NiRu2Al3 (Cmmm)
functional: r2SCAN
density: 7.40 g/cm3
energy relative to competing phases: -16 meV atom⁻¹
E_coh: 5.45 eV/atom
density of states at the Fermi level: 0.22 per eV per atom

In2S3 (indium sulfide) (R-3m, no. 166)
functional: r2SCAN+rVV10
density: 4.83 g/cm3
energy relative to competing phases: 32 meV atom⁻¹
E_coh: 3.64 eV/atom
experimental value: In2S3 (I41/amd): cohesive energy = 3.45 eV per atom (heats of formation); In2S3 (β, I41/amd): density = 4.613 g/cm³ (single crystal)

Fe-Co-Pt compound Fe2CoPt5 (P4/mmm, no. 123)
functional: r2SCAN
density: 16.79 g/cm3
energy relative to competing phases: 5 meV atom⁻¹
E_coh: 5.60 eV/atom
density of states at the Fermi level: 0.46 per eV per atom

In2Ga3As3S3 (Pmm2)
functional: r2SCAN+rVV10
density: 4.69 g/cm3
energy relative to competing phases: 35 meV atom⁻¹
E_coh: 3.54 eV/atom

NaSn3Se6 (sodium tin selenide) (C2/m, no. 12)
functional: r2SCAN
density: 4.96 g/cm3
energy relative to competing phases: 12 meV atom⁻¹
E_coh: 3.17 eV/atom
density of states at the Fermi level: 0.24 per eV per atom

TiCd7Hg8Te8S8 (P1, no. 1)
functional: r2SCAN+rVV10
density: 6.52 g/cm3
energy relative to competing phases: 144 meV atom⁻¹
E_coh: 2.42 eV/atom

Sc2TiO5 (scandium titanium oxide) (Cmc21, no. 36)
functional: r2SCAN+rVV10
density: 3.65 g/cm3
energy relative to competing phases: 6 meV atom⁻¹
E_coh: 7.16 eV/atom

Ir2Ga (Pnma)
functional: r2SCANh
density: 18.01 g/cm3
energy relative to competing phases: 77 meV atom⁻¹

Sc3TeS (P21/m, no. 11)
functional: r2SCAN
density: 4.61 g/cm3
energy relative to competing phases: 95 meV atom⁻¹
E_coh: 4.76 eV/atom
density of states at the Fermi level: 0.66 per eV per atom

Ti8Ga7SbF48 (P-1, no. 2)
functional: r2SCAN+U
density: 3.86 g/cm3
energy relative to competing phases: 19 meV atom⁻¹

Li4MnW3O12 (lithium manganese tungsten oxide) (P1, no. 1)
functional: r2SCAN+U
density: 6.62 g/cm3
energy relative to competing phases: 32 meV atom⁻¹

Zr3C2N (P-3m1, no. 164)
functional: r2SCAN
density: 6.76 g/cm3
energy relative to competing phases: 2 meV atom⁻¹
E_coh: 7.54 eV/atom
density of states at the Fermi level: 0.17 per eV per atom

Hf-Ru-Os compound Hf2RuOs (Fm-3m, no. 225)
functional: r2SCAN+rVV10
density: 16.01 g/cm3
energy relative to competing phases: -4 meV atom⁻¹
E_coh: 7.99 eV/atom
density of states at the Fermi level: 0.15 per eV per atom

Ag2TeS3 (Cc)
functional: r2SCAN+rVV10
density: 5.39 g/cm3
energy relative to competing phases: -5 meV atom⁻¹
E_coh: 3.10 eV/atom

Ta15Rh40Ge8 (tantalum rhodium germanide) (Cm, no. 8)
functional: revTPSS
density: 13.45 g/cm3
density of states at the Fermi level: 0.32 per eV per atom

Y-Zn compound Y2Zn3 (Cmmm, no. 65)
functional: r2SCAN
density: 5.88 g/cm3
energy relative to competing phases: 69 meV atom⁻¹
E_coh: 2.89 eV/atom
density of states at the Fermi level: 0.78 per eV per atom

GaZr36Ge17N18 (P-6m2, no. 187)
functional: r2SCAN
density: 7.03 g/cm3
energy relative to competing phases: 136 meV atom⁻¹
E_coh: 6.27 eV/atom
density of states at the Fermi level: 0.38 per eV per atom

Zr8Ag32OSe31 (Cm, no. 8)
functional: HSEsol
density: 6.11 g/cm3
energy relative to competing phases: 54 meV atom⁻¹

LaSbTe (P4/nmm, no. 129)
functional: r2SCAN+rVV10
density: 6.92 g/cm3
energy relative to competing phases: -91 meV atom⁻¹
E_coh: 4.67 eV/atom
density of states at the Fermi level: 0.23 per eV per atom

TiVGaN (P-3m1)
functional: r2SCAN
density: 6.21 g/cm3
energy relative to competing phases: 37 meV atom⁻¹
E_coh: 5.34 eV/atom
density of states at the Fermi level: 0.45 per eV per atom

In4SiO8 (C2/m, no. 12)
functional: r2SCAN
density: 6.06 g/cm3
energy relative to competing phases: 237 meV atom⁻¹
E_coh: 4.74 eV/atom

Re-Os compound ReOs (P-6m2, no. 187)
functional: r2SCAN
density: 21.82 g/cm3
energy relative to competing phases: 12 meV atom⁻¹
E_coh: 7.92 eV/atom
density of states at the Fermi level: 0.61 per eV per atom

BiN9 (P-1, no. 2)
functional: r2SCAN+rVV10
density: 4.14 g/cm3
energy relative to competing phases: 567 meV atom⁻¹
E_coh: 4.05 eV/atom

Ca2Zr3O8 (calcium zirconium oxide) (C2/m, no. 12)
functional: SCAN
density: 4.32 g/cm3

VIn7Ga8Sb16 (vanadium indium gallium antimonide) (I-42m, no. 121)
functional: r2SCAN+rVV10
density: 5.60 g/cm3
energy relative to competing phases: 55 meV atom⁻¹
E_coh: 3.04 eV/atom

Ba24Bi15O64P (R3m, no. 160)
functional: r2SCAN
density: 6.53 g/cm3
energy relative to competing phases: 98 meV atom⁻¹
E_coh: 4.57 eV/atom

PbZrO4 (lead zirconium oxide) (I41/a, no. 88)
functional: r2SCAN
density: 8.24 g/cm3
energy relative to competing phases: 47 meV atom⁻¹
E_coh: 5.62 eV/atom

CaGdO2 (calcium gadolinium oxide) (R-3m, no. 166)
functional: BEEF-vdW
density: 6.47 g/cm3
energy relative to competing phases: 107 meV atom⁻¹
density of states at the Fermi level: 0.50 per eV per atom

Sc-W compound ScW2 (Fd-3m, no. 227)
functional: r2SCAN
density: 12.42 g/cm3
energy relative to competing phases: 86 meV atom⁻¹
E_coh: 6.57 eV/atom
density of states at the Fermi level: 1.03 per eV per atom

low clinoenstatite MgSiO3
functional: r2SCAN
density: 3.21 g/cm3
energy relative to competing phases: -7 meV atom⁻¹
E_coh: 6.05 eV/atom
experimental value: density = 3.2 g/cm³ (clinoenstatite)

Ga8Mg7Ag16GeF56 (C2/m, no. 12)
functional: r2SCAN
density: 5.20 g/cm3
energy relative to competing phases: 36 meV atom⁻¹
E_coh: 4.01 eV/atom

U2IrC2 (uranium iridium carbide) (I4/mmm, no. 139)
functional: r2SCAN
density: 15.04 g/cm3
energy relative to competing phases: -32 meV atom⁻¹
E_coh: 7.12 eV/atom
density of states at the Fermi level: 0.67 per eV per atom